Calculated properties

Within HSE06 on r2SCAN geometries, an In atom (bonded to 5 O; 3.83 Å from the defect) at an O vacancy holding one H (charge -1; as H on metal; the missing O was bonded to 2 Ga and 1 Zn; nearest metals Ga at 1.4 Å, Ga at 1.4 Å, Zn at 1.9 Å, Ga at 3.8 Å and In at 3.8 Å) in a-InGaZnO4 (low density, 5.24 g/cc) (remark: such values missed their lab check, which had only other elements; a learned potential made the glass; metals trap two of the electrons, and in HSE06 such forms are almost never as stable as charge +1) is found to have a quadrupole coupling C_Q of ¹¹⁵In of 272 MHz.
An In atom (bonded to 6 O; 2.71 Å from the defect) at interstitial H (charge -1; as a hydroxyl; nearest metals Zn at 2.4 Å, Zn at 2.7 Å, In at 2.7 Å, In at 2.7 Å and In at 2.8 Å) in amorphous In-Ga-Zn oxide (In:Ga:Zn = 1:3:6) was studied in DFT (r2SCAN) (remark: such values missed their lab check, which had only other elements; a learned potential made the glass; metals trap two of the electrons, and in HSE06 such forms are almost never as stable as charge +1; includes a lasting rearrangement of the glass), where its quadrupole coupling C_Q of ¹¹⁵In equals 188 MHz and its field-gradient asymmetry η equals 0.74.